ordered SrSbO2Br0.5Cl0.5 (space group Pm, monoclinic), m/n superlattice, m = 1, n = 1; hybrid DFT (HSE06); mean distance from Cl to its 3 nearest neighbours: 3.005 Å; mean distance from Br to its 3 nearest neighbours: 3.131 Å
SrSbO2Cl (space group P21/m, monoclinic); hybrid DFT (HSE06); mean distance from Cl to its 3 nearest neighbours: 2.988 Å
LiTlCl4 (lithium thallium chloride) (space group C2/m, monoclinic); rev-vdW-DF2; mean distance from Cl to its 3 nearest neighbours: 2.618 Å
calcium bromide chloride (CaBrCl) (space group Cmmm, orthorhombic), m/n superlattice, m = 1, n = 1; DFT-PBEsol; mean distance from Cl to its 3 nearest neighbours: 2.728 Å